DFT results

* HfTaNb (space group P3m1), (11-20) surface, 9.4 Å film: DFT (PBEsol) work function 4.64 eV
* MgNi2AuN (space group P4/mmm), Sn substituting for Mg, 1 in 6: HSE06 hybrid DFT density of states within about 0.4 eV of the Fermi level 0.312 states/eV per atom
* Co7IrGe8 (space group R3, no. 146): r2SCAN meta-GGA volume 12.4 Å³/atom
* ScNbGe(001) surface (space group I4/mmm, no. 139), 14.8 Å film: r2SCAN meta-GGA mean distance to the nearest neighbour 2.786 Å, distance between the film's outermost nuclei 12.46 Å, shortest distance between two atoms 2.754 Å
* Cs2LaLuS4 (space group P-3m1, no. 164), Hf replacing La (HfLa), 1 in 4: DD-r2SCANH computed gap between filled and empty levels 0.000 eV
* YPdGe2(001) surface (space group Cmcm, no. 63), 6.4 Å film: r2SCAN meta-GGA work function 4.06 eV
* Sc12TiAl3 (space group P4/mmm, no. 123), Ta replacing Sc (TaSc) (site 1 of 5), 1 in 24: SG4 density of states within about 0.4 eV of the Fermi level 1.287 states/eV per atom
* Ba2AgO4 (space group I4/mmm): HSE06 hybrid DFT density of states within about 0.2 eV of the Fermi level 0.066 states/eV per atom